Calculated properties

a mean-field microkinetic model on r2SCAN+rVV10//rev-vdW-DF2 (worse than guessing on published processes) predicts that CoSi₂ on Co/Si-terminated CoSi₂(110) (thermal ALD, pulse order: Co(Me-amd)2, SiH₂Cl₂) (doses: 10 Pa for 2 s then 100 Pa for 10 s, with 5 s purges, Me-amd: N,N'-dimethylacetamidinate) (remark: this model missed its lab check; the model has no sink for the precursor's carbon, so any that stays limits growth; some by-products' volatility is assumed; the precursor may be bound too weakly, as this method favours another spin; saturation is unsure, as dense layers rebuild the surface; no growth of CoSi2, with solid C favoured; that may be false, as this functional puts deposition too far uphill) has a net growth per cycle of cobalt at a deposition temperature of 100 °C of 0.00 atoms/nm², a net growth per cycle of silicon at a deposition temperature of 100 °C of 0.00 atoms/nm², a net growth per cycle of cobalt at a deposition temperature of 200 °C of 0.00 atoms/nm², a net growth per cycle of silicon at a deposition temperature of 200 °C of 0.00 atoms/nm², a net growth per cycle of cobalt at a deposition temperature of 300 °C of 0.013 atoms/nm² and a net growth per cycle of silicon at a deposition temperature of 300 °C of 0.026 atoms/nm².

DFT-r2SCAN predicts that an O atom (bonded to 1 Ga and 3 Zn; 3.45 Å from the defect) at an O vacancy holding two H (charge 0; as two H on metals; the missing O was bonded to 4 Zn; nearest metals Zn at 2.0 Å, Zn at 2.1 Å, Zn at 2.4 Å, Zn at 2.8 Å and Zn at 2.9 Å) in amorphous GaZnO_x (Ga/Zn = 1/5) (remark: such values missed their lab check; a learned potential made the glass; includes a lasting rearrangement of the glass) has an oxygen-17 quadrupolar coupling C_Q of -3.26 MHz and an electric-field-gradient (EFG) asymmetry η of 0.50.

PBEsol on r2SCAN+rVV10 geometries predicts that a shorted FeCAP made of (001)-oriented Pca21 ZrO₂ and (111)-oriented, titanium-terminated TiN electrodes (8 cation planes thick, rock-salt TiN strained to fit the film, abrupt single-domain model, polarization counted from cubic fluorite, with 1/2 O removed for each outermost cation at its top interface) (remark: not checked against measurements; a band edge is near the Fermi level in r2SCAN+rVV10, so carriers may spill into the film; electrons in the film probably pin an interface's barrier; such voltages were far off in lab checks, mostly with the wrong sign) has a built-in potential Vbi (n-type Schottky barrier at the top electrode minus that at the bottom, at D = 0) of -0.19 V.

DFT-r2SCAN gives an As dangling bond (backed by one As, one Ga and one In) near the interface of Al2O3 on As-terminated In0.5Ga0.5As(001) (1.4 Å into the In0.5Ga0.5As from interface 2, the lower As-terminated (001) face of In0.5Ga0.5As against Al2O3, total charge 0, reaction: As-H → H in one of that atom's back bonds) (remark: one path at one site in one model; the bonds that change differ from those named; the reactants have a lower arrangement; not checked against measurements) a forward reaction barrier of 0.55 eV and a reaction energy, ΔE of -0.80 eV.

HSE06 on r2SCAN geometries predicts that a Zn atom (neighbours O at 1.90, 1.95, 1.99 and 2.09 Å; nearest metal Zn at 2.89 Å; 2.65 Å from the defect) at interstitial H (charge +1; as a hydroxyl; nearest metals Zn at 2.5 Å, Zn at 2.5 Å, Zn at 2.5 Å, Zn at 2.6 Å and Zn at 2.8 Å) in amorphous In-Ga-Zn-O (In:Ga:Zn = 5:1:6) (remark: such values missed their lab check; a learned potential made the glass; includes a lasting rearrangement of the glass) has a ⁶⁷Zn quadrupolar coupling constant C_Q of 22.9 MHz and an electric-field-gradient (EFG) asymmetry η of 0.64.

r2SCAN+rVV10 predicts that the reaction Zr(NMe2)4 → Zr(NMe2)3* + NMe2* (dissociative adsorption) on TiO₂(101) (anatase), bare (simulation cell of area 1.16 nm²) (remark: crowded by its periodic images; the saddle covers only a later part of the step) has a ZPE correction to the activation energy relative to the adsorbed state of -0.01 eV and a ΔZPE (separated reactants → transition state) of 0.03 eV.

PW6B95-D3(BJ)//ωB97X-D3(BJ) predicts that the gas-phase reaction Mo(N(CH3)2)4 + cyclo[OSiH2OSiH2] → Mo(OSiH2OSiH2N(CH3)2)(N(CH3)2)3 (second reactant: a molecular model of a siloxane ring of two Si; surface modeled: silica) (remark: not checked against measurements) has a heat of reaction ΔH at 298 K of -129.3 kJ mol⁻¹.

ωB97X-D3(BJ) predicts that the gas-phase ligand exchange SiH2Br2 + SiH4 → SiH3Br + SiH3Br has a length of the reacting Si–Br bond in the first reactant of 2.20 Å, a Si-Br Mayer BO (reacting bond, reactant 1) of 1.18, a net charge on the Si atom in reactant 1 by Hirshfeld partitioning of 0.30 e, a bond distance d(Si–H) (reactant 2, reacting bond) of 1.48 Å, a Mayer bond order (MBO) of the reactive Si–H bond in the second reactant of 0.96 and a Hirshfeld charge on Si in the second reactant of 0.29 e.

r2SCAN+rVV10 gives one Ar atom in amorphous-phase Ga₂O₃ (diffusion bottleneck in a single cell, its center 2.05 Å from the closest atom of the guest-free glass, closest contact d(Ar–Ga) = 2.48 Å) (remark: a learned potential made the glass; bonds of the glass change; one of the path's saddles is unconfirmed, so the barrier may be too low; a lower path may be missing) a diffusion jump length λ of 1.0 Å, a maximum displacement of any glass atom between the initial and final states of the hop of 1.3 Å, an energy barrier for that single jump from its higher-energy side at coarser settings of 0.38 eV and an energy barrier for that single jump from its lower-energy side at coarser settings of 0.61 eV.

RPBE on rescaled r2SCAN geometries gives the V_O–He complex in tetragonal RuO₂ (#136) (He with 3 Ru and 1 O neighbors, including vacancy formation, chemical potentials from gaseous He and pure O) (remark: not checked against measurements; run without spin, though r2SCAN would give the crystal moments; it has a very soft mode at the vacancy, so its vibrations are rough) a ZPE-corrected solution energy (ZPE from r2SCAN) of 4.25 eV.

DFT-r2SCAN gives a Ga atom (bonded to 4 O; 2.22 Å from the defect) at interstitial H (charge -1; as a hydroxyl; nearest metals Ga at 2.2 Å, In at 2.6 Å, Ga at 2.8 Å, Ga at 2.8 Å and Ga at 3.1 Å) in amorphous In-Ga oxide (In:Ga = 1:5) (remark: not checked against measurements; a learned potential made the glass; metals trap two of the electrons, and in HSE06 such forms are almost never as stable as charge +1; includes a lasting rearrangement of the glass; without the cell's charged background, about 0.2 eV higher per unit of positive charge; with the core hole its sign may differ) an initial-state Ga 1s core-level binding energy shift relative to the Ga average in the defect-free film of -0.09 eV and an initial-state ΔBE(Ga 1s) vs. the same atom without the defect of 0.14 eV.

DD-RSH-CAM predicts that W on the Mg site in tetragonal ordered Mg₀.₅Zn₀.₅Se (#115) (atomically ordered alloy) (remark: a charge may not be stable) has a highest stable defect charge state of 3 e.

DFT-r2SCAN gives an O atom (bonded to 4 In; 2.28 Å from the defect) at an O vacancy (charge +2; the missing O was bonded to 4 In; nearest metals In at 2.2 Å, In at 2.4 Å, In at 2.7 Å, In at 2.8 Å and In at 3.5 Å) in amorphous In-Ga-Zn oxide (In:Ga:Zn = 10:1:1) (remark: such values missed their lab check; a learned potential made the glass; the sign means little, as η is near 1) an oxygen-17 quadrupolar coupling C_Q of -1.61 MHz and an electric-field-gradient (EFG) asymmetry η of 0.92.

HSE06-D3(BJ)//r2SCAN+rVV10 gives the reaction Zr(HCOO)4* → Zr(HCOO)4(g) at the added Zr atom (originally bonded to 6 F) on β-ZrF4(100) with one added ZrF4 unit (1.54 nm² cell) (remark: not checked against measurements) a desorption energy (E_des) of the etch product of 3.36 eV.

LDA on r2SCAN+rVV10 geometries gives bulk α-PbO2-type (Pbcn) GeO2 (remark: not checked against measurements) an energy with the rutile-structured bulk (P42/mnm) taken as zero of 91.3 meV per cation.

rev-vdW-DF2 gives RhCl(CO)₂ adsorbed on Rh(211) already carrying 7.5 CO adsorbates per square nanometre (A = 1.07 nm²) (remark: this method missed its lab check on clean surfaces) an adsorption energy, with more negative values meaning stronger binding of -3.49 eV.